[r2SCAN] Pd2ScB(11-24) surface in P6222: surface energy per unit area = 1.9 J/m2
[r²SCAN+rVV10] AgCuI2 in I-42d, (100) surface: surface energy per unit area = 0.2 J/m2
[r2SCAN] Pd4SrSi(10-11) surface in P6/mmm: surface energy per unit area = 1.2 J/m2
[r²SCAN+rVV10] SiClF3(11-1) surface in P21: surface energy per unit area = 0.1 J/m2
[r2SCAN] SnGa2CaN4(103) surface in I-42m: surface energy per unit area = 1.4 J/m2
[r²SCAN+rVV10] CdDyCsSe3(010) surface in Cmcm: surface energy per unit area = 0.3 J/m2
[r2SCAN] Sr2YSbO6 in P21/c, (11-1) surface: surface energy per unit area = 1.2 J/m2
[r2SCAN] In2CdNd(211) surface in P4/mmm: surface energy per unit area = 1.0 J/m2
[r2SCAN] Hf2TaGe2 in P4/mbm, (111) surface: surface energy per unit area = 2.1 J/m2
[r2SCAN] Ta4NiGa in P4/nbm, (111) surface, no spin: surface energy per unit area = 2.8 J/m2
[r2SCAN] CoHf2As(20-1) surface in P21/m: surface energy per unit area = 1.8 J/m2
[r2SCAN] Ir2Ti2La(104) surface in I4/mmm: surface energy per unit area = 1.7 J/m2
[r2SCAN] Sc4CaO6(010) surface in C2/m: surface energy per unit area = 1.1 J/m2
[r²SCAN+rVV10] Cr2ZnF12(01-6) surface in P-1: surface energy per unit area = 0.2 J/m2
[r2SCAN] Cu3In in P63/mmc, (11-20) surface: surface energy per unit area = 1.2 J/m2
[r²SCAN+rVV10] Bi3Se2S2 in C2/m, (201) surface (remark: perhaps lowered by a distortion): surface energy per unit area = 0.3 J/m2